| Crystal | Symmetry | System | Theory | Remark | Result |
|---|---|---|---|---|---|
| Al₅As₂P₂Sb | Imm2 | - | DFT (LDA) | - | ΔE_f -0.46 eV atom⁻¹ |
| Ag₃Cu₃Sn₂ | Pm | - | DFT (LDA) | - | near-Fermi-level density of states (DOS, window half-width ≈ 0.2 eV) 0.233 states/eV per atom |
| O₉Sr₃Ti₂Zr | P4/mmm | - | rigid-ion Morse (force field) | - | shear modulus (VRH average) 101.4 GPa; VRH Young's modulus 254.4 GPa; second-order elastic constant C11 313.6 GPa; second-order elastic constant C12 96.35 GPa; second-order elastic constant C13 105.4 GPa; second-order elastic constant C33 312.5 GPa |
| GeLi₂O₆Te | R3 | (0001) in-plane biaxial strain of +2%, no out-of-plane cell relaxation | DFT-PBE | - | hole effective mass (harmonic mean over directions) 2.482 m_0; total energy per atom referenced to zero strain 6.769 meV/atom; avg. in-plane stress (+ = tension) 5.837 GPa |
| Ca3SnI8 | P3m1 | -0.5% biaxial strain in the (0001) plane | rev-vdW-DF2 | - | total energy per atom referenced to zero strain 0.222 meV/atom; avg. in-plane stress (+ = tension) -0.168 GPa |
| CdMgO₄Zn₂ | P3m1 | P3m1 ordered phase, 30% dissimilar pairs | DFT-PBEsol | - | hole effective mass (harmonic mean over directions) 0.663 m_0; energy relative to the P3m1 ordering with 40% unlike pairs 1.636 meV/atom |
| Ag₂BrCl | R3̄m | (0001) in-plane biaxial strain of +3%, no out-of-plane cell relaxation | PET-OMat-S (machine-learned potential) | - | total energy per atom referenced to zero strain 10.62 meV/atom; avg. in-plane stress (+ = tension) 2.251 GPa |
| GeO₆SnZn₂ | R3 | - | DFT-PBEsol | - | lowest Γ-point phonon frequency excluding acoustic modes (imaginary reported as negative) 113.9 cm-1 |
| SiSn | I4̄m2 | - | optB86b-vdW | - | near-Fermi-level density of states (DOS, window half-width ≈ 0.2 eV) 0.418 states/eV per atom; mean carrier speed at the Fermi energy 12.03 10⁵ m/s |
| Mn₂SeTe | P2/m | +3% [001] uniaxial strain, lateral dimensions fixed | PET-OMat-S (machine-learned potential) | - | total energy per atom referenced to zero strain 4.938 meV/atom; uniaxial stress (+ tensile, − compressive) 2.244 GPa |
| HfSe₆SnZr | - | sheet, biaxial in-plane strain ε = +3% | DFT (LDA) | - | E_vac − E_VBM 6.18 eV |
| lithium auride (LiAu) | Pm3̄m | using the LiHg cell parameters | DFT-PBE | doubtful | mean carrier speed at the Fermi energy 10.86 10⁵ m/s |